DFT results

Calculations on SrSnF6 (P312) (+5.4% shear strain between [11-20] and [1-100]) with r²SCANh yield a theoretical band gap of 7.7 eV. Calculations on MgFeF₆ (R3̄) ((0001)-plane biaxial strain: +0.8%) with PBEsol yield a max. atomic spin moment ms of 3.164 μ_B. Calculations on NbPt2SSe5 (P3m1) with r²SCAN+rVV10 (remark: without LO-TO splitting) yield a highest-frequency Γ mode without LO–TO splitting of 326 cm-1. With PET-MAD-S 1.6 (machine-learned potential), we obtain for Mo₄SnGeC₂ (P6̄m2) an E_form of -0.1 eV atom⁻¹. With MACE-MPA-0 (machine-learned potential), we obtain for TaFe2Ga (Fm-3m) a lowest zone-center optical phonon frequency (negative if imaginary) of 180.8 cm-1. With SCAN+rVV10, we obtain for TiWPtCu (Pmmm) a theoretical band gap of 0.0 eV. Calculations on Ti₃Si (Cmcm) with mBEEF yield an E_form of -0.4 eV atom⁻¹. With r2SCAN, we obtain for PdAg₃ (I4/mmm) a cell volume per atom of 17 A^3/atom. Calculations on V3S2 (I4/mmm) with LDA yield a density of electronic states g(E) within roughly 0.2 eV on either side of the Fermi level of 0.700 states/eV per atom. With MACE-MPA-0 (machine-learned potential), we obtain for CuSn2 (Fm-3m) a cell volume per atom of 23 A^3/atom. With HSE06, we obtain for NbTaCo (Imma) (remark: doubtful: a missing or small moment may come from starting with too little spin, or none; without LO-TO splitting) a highest-frequency Γ mode without LO–TO splitting of 307 cm-1. Calculations on Fe₂Ga₂S₅ (P3̄m1) (uniaxial strain ∥ [112̄0]: +1.2%) with HSE06 (remark: not the ground state) yield a total magnetic moment per atom of 0.9 μ_B/atom.